Nb2VN3 (space group R32), +0.8% [1-100] uniaxial strain
functional: DFT-PBEsol
density of states within about 0.2 eV of the Fermi level: 0.149 states/eV per atom
energy relative to the unstrained cell: 0.897 meV/atom
uniaxial stress, positive in tension: 3.816 GPa

PtPd3P (space group C2/m)
functional: DFT-HSE06
density of states within about 0.2 eV of the Fermi level: 0.274 states/eV per atom

ZrNbC2 (space group P4/mmm), on the lattice of TiNbC2
functional: DFT-r2SCAN
density of states within about 0.2 eV of the Fermi level: 0.269 states/eV per atom
mean Fermi velocity: 7.595 10⁵ m/s

MnCo7 (space group Fm-3m), at 6 gigapascals
functional: OFR2
density of states within about 0.2 eV of the Fermi level: 1.210 states/eV per atom
spin polarisation near the Fermi level: -21.26 %
largest spin moment on one atom: 2.377 μB

Pt2Ni3Pb4 (space group P3m1), (0001) biaxial strain, ε = -2.25%
functional: r2SCAN+SOC
density of states within about 0.2 eV of the Fermi level: 0.504 states/eV per atom
energy relative to the unstrained cell: 13.01 meV/atom
mean in-plane stress, positive in tension: -4.959 GPa

L10 VRh
functional: SCAN
density of states within about 0.2 eV of the Fermi level: 1.038 states/eV per atom
mean Fermi velocity: 4.484 10⁵ m/s

Pd2Se3 (space group R-3m), on the lattice of Pd2Te3
functional: r2SCAN+rVV10
density of states within about 0.2 eV of the Fermi level: 0.663 states/eV per atom
elastic constant C11: 26.81 GPa
elastic constant C12: -6.18 GPa
elastic constant C13: -25.81 GPa
elastic constant C33: -25.94 GPa
elastic constant C44: 4.62 GPa

La5OsSe4 (space group I4/m)
functional: DFT (LDA)
density of states within about 0.2 eV of the Fermi level: 0.871 states/eV per atom